First-principles data

## potassium tantalum chloride (K2TaCl6) [Fm-3m, cubic]
r2SCAN+rVV10 results
⟨V_Bader⟩(K): 21.8 Å^3
⟨V_Bader⟩(Ta): 12.0 Å^3
⟨V_Bader⟩(Cl): 29.9 Å^3

## Ti4ZnInN2 [P-6m2]
r²SCAN results
⟨V_Bader⟩(Ti): 10.2 Å^3
⟨V_Bader⟩(Zn): 20.9 Å^3
⟨V_Bader⟩(In): 24.2 Å^3
⟨V_Bader⟩(N): 11.6 Å^3

## intermetallic Mg3AuIn [Pm-3m, cubic]
r²SCAN results
⟨V_Bader⟩(Mg): 7.6 Å^3
⟨V_Bader⟩(Au): 41.4 Å^3
⟨V_Bader⟩(In): 38.5 Å^3

## plutonium selenide (PuSe2) [P4/nmm, tetragonal]
r²SCAN results
⟨V_Bader⟩(Pu): 20.2 Å^3
⟨V_Bader⟩(Se): 25.8 Å^3

## UBr2Cl2 [C2/m, monoclinic]
r2SCAN+rVV10 results
⟨V_Bader⟩(U): 19.1 Å^3
⟨V_Bader⟩(Br): 39.0 Å^3
⟨V_Bader⟩(Cl): 29.0 Å^3

## strontium bismuth niobium oxide (SrBi2Nb2O9) [Cmc21, orthorhombic]
r²SCAN results
⟨V_Bader⟩(Sr): 15.2 Å^3
⟨V_Bader⟩(Bi): 19.6 Å^3
⟨V_Bader⟩(Nb): 9.1 Å^3
⟨V_Bader⟩(O): 13.6 Å^3

## alpha-Sr2Cu(BO3)2
r²SCAN results
⟨V_Bader⟩(Sr): 16.8 Å^3
⟨V_Bader⟩(Cu): 11.6 Å^3
⟨V_Bader⟩(B): 1.5 Å^3
⟨V_Bader⟩(O): 14.6 Å^3

## chromium silicide (CrSi2) [I4/mmm, tetragonal]
r²SCAN results
⟨V_Bader⟩(Cr): 10.0 Å^3
⟨V_Bader⟩(Si): 12.4 Å^3

## TlIrCl6 [R-3m]
r2SCAN+rVV10 results
⟨V_Bader⟩(Tl): 21.8 Å^3
⟨V_Bader⟩(Ir): 14.5 Å^3
⟨V_Bader⟩(Cl): 30.7 Å^3

## cadmium gallium chloride (CdGa2Cl4) [Pbam, orthorhombic]
r2SCAN+rVV10 results
⟨V_Bader⟩(Cd): 15.8 Å^3
⟨V_Bader⟩(Ga): 25.7 Å^3
⟨V_Bader⟩(Cl): 28.4 Å^3

## calcium gallium silicide (CaGa2Si2) [P-3m1, trigonal]
r²SCAN results
⟨V_Bader⟩(Ca): 14.3 Å^3
⟨V_Bader⟩(Ga): 18.4 Å^3
⟨V_Bader⟩(Si): 26.7 Å^3

## intermetallic Ba5Ga6 [P63/mcm, hexagonal]
r²SCAN results
⟨V_Bader⟩(Ba): 36.1 Å^3
⟨V_Bader⟩(Ga): 32.5 Å^3

## magnesium nickel tantalum oxide (Mg2NiTa2O8) [C2/c, monoclinic]
r2SCAN+U results
⟨V_Bader⟩(Mg): 4.7 Å^3
⟨V_Bader⟩(Ni): 8.9 Å^3
⟨V_Bader⟩(Ta): 9.3 Å^3
⟨V_Bader⟩(O): 13.2 Å^3

## Sn2GeF6 [P-1, triclinic]
r²SCAN results
⟨V_Bader⟩(Sn): 24.0 Å^3
⟨V_Bader⟩(Ge): 19.5 Å^3
⟨V_Bader⟩(F): 15.3 Å^3

## Bi4Pd6O19 [I23]
r²SCAN results
⟨V_Bader⟩(Bi): 17.1 Å^3
⟨V_Bader⟩(Pd): 10.3 Å^3
⟨V_Bader⟩(O): 11.6 Å^3

## PaOAt3 [C2/m, monoclinic]
r2SCAN+rVV10 results
⟨V_Bader⟩(Pa): 19.2 Å^3
⟨V_Bader⟩(O): 13.1 Å^3
⟨V_Bader⟩(At): 50.1 Å^3

## BaGeV2O8 [P-3, trigonal]
r²SCAN results
⟨V_Bader⟩(Ba): 24.1 Å^3
⟨V_Bader⟩(Ge): 5.8 Å^3
⟨V_Bader⟩(V): 7.6 Å^3
⟨V_Bader⟩(O): 15.7 Å^3

## intermetallic La8Co3Rh2 [C2/m, monoclinic]
r²SCAN results
⟨V_Bader⟩(La): 29.3 Å^3
⟨V_Bader⟩(Co): 25.9 Å^3
⟨V_Bader⟩(Rh): 32.9 Å^3

## intermetallic SrAg4Bi [F-43m, cubic]
r²SCAN results
⟨V_Bader⟩(Sr): 18.6 Å^3
⟨V_Bader⟩(Ag): 21.0 Å^3
⟨V_Bader⟩(Bi): 31.9 Å^3

## CaPd2Si2 [I4/mmm]
r²SCAN results
⟨V_Bader⟩(Ca): 13.1 Å^3
⟨V_Bader⟩(Pd): 20.1 Å^3
⟨V_Bader⟩(Si): 16.8 Å^3

## scandium nickel germanide (ScNi2Ge) [Cmcm, orthorhombic]
r²SCAN results
⟨V_Bader⟩(Sc): 10.5 Å^3
⟨V_Bader⟩(Ni): 15.0 Å^3
⟨V_Bader⟩(Ge): 15.8 Å^3

## BaMgCr2O8 [P-3m1]
r²SCAN results
⟨V_Bader⟩(Ba): 23.9 Å^3
⟨V_Bader⟩(Mg): 4.6 Å^3
⟨V_Bader⟩(Cr): 7.2 Å^3
⟨V_Bader⟩(O): 17.0 Å^3

## SrAgBiS3 [P21/m]
r2SCAN+rVV10 results
⟨V_Bader⟩(Ag): 18.4 Å^3
⟨V_Bader⟩(Sr): 19.1 Å^3
⟨V_Bader⟩(Bi): 21.1 Å^3
⟨V_Bader⟩(S): 29.1 Å^3

## strontium palladium zinc antimonide (Sr2Pd4ZnSb3) [P-4m2, tetragonal]
r²SCAN results
⟨V_Bader⟩(Sr): 19.3 Å^3
⟨V_Bader⟩(Pd): 22.7 Å^3
⟨V_Bader⟩(Zn): 16.8 Å^3
⟨V_Bader⟩(Sb): 26.0 Å^3

## Rb3Pu3SnTe8 [R-3m]
r2SCAN+rVV10 results
⟨V_Bader⟩(Rb): 30.5 Å^3
⟨V_Bader⟩(Pu): 23.2 Å^3
⟨V_Bader⟩(Sn): 22.6 Å^3
⟨V_Bader⟩(Te): 49.2 Å^3

## intermetallic Ti6ZnAl [P4/mmm, tetragonal]
r²SCAN results
⟨V_Bader⟩(Ti): 14.5 Å^3
⟨V_Bader⟩(Zn): 21.6 Å^3
⟨V_Bader⟩(Al): 22.3 Å^3

## intermetallic CaCu2GaAl [Imm2, orthorhombic]
r²SCAN results
⟨V_Bader⟩(Ca): 13.6 Å^3
⟨V_Bader⟩(Cu): 19.3 Å^3
⟨V_Bader⟩(Ga): 23.7 Å^3
⟨V_Bader⟩(Al): 11.5 Å^3

## BaPdP2 [Amm2]
r2SCAN+rVV10 results
⟨V_Bader⟩(Ba): 27.1 Å^3
⟨V_Bader⟩(Pd): 23.3 Å^3
⟨V_Bader⟩(P): 23.8 Å^3

## strontium aluminum tantalum oxide (SrAlTaO5) [C2/c, monoclinic]
r²SCAN results
⟨V_Bader⟩(Sr): 16.8 Å^3
⟨V_Bader⟩(Al): 3.6 Å^3
⟨V_Bader⟩(Ta): 8.8 Å^3
⟨V_Bader⟩(O): 15.4 Å^3

## Hf3Co2Cu [Cmmm]
r²SCAN results
⟨V_Bader⟩(Hf): 14.5 Å^3
⟨V_Bader⟩(Co): 18.1 Å^3
⟨V_Bader⟩(Cu): 17.4 Å^3

## Y4GaSiN [Cmcm, orthorhombic]
r²SCAN results
⟨V_Bader⟩(Y): 16.9 Å^3
⟨V_Bader⟩(Ga): 39.3 Å^3
⟨V_Bader⟩(Si): 39.5 Å^3
⟨V_Bader⟩(N): 14.9 Å^3

## Sc6GeSe3S2 [C2/m, monoclinic]
r²SCAN results
⟨V_Bader⟩(Sc): 11.2 Å^3
⟨V_Bader⟩(Ge): 29.4 Å^3
⟨V_Bader⟩(Se): 29.2 Å^3
⟨V_Bader⟩(S): 25.5 Å^3